How well do first-principles methods describe stannite Cu2ZnSiTe4?

Density: calculated: r2SCAN 5.71 g/cm³; r2SCAN+rVV10 5.8 g/cm³; HSE06 5.64 g/cm³; r2SCANh 5.72 g/cm³; PBEsol 5.806 g/cm³; HSEsol 5.84 g/cm³ | expt.: 5.77 g/cm³ (stannite, 300 K, X-ray)
Lattice constant c: calculated: r2SCAN 11.9 Å; PBEsol 11.81 Å; HSE06 11.97 Å | expt.: 11.78 Å (tetragonal); 11.797 Å (stannite, 300 K); 11.789 Å (tetragonal)
Lattice constant a: calculated: r2SCAN 5.978 Å; HSE06 5.993 Å; PBEsol 5.949 Å | expt.: 5.972 Å (stannite, 300 K); 5.98 Å (tetragonal); 5.961 Å (tetragonal)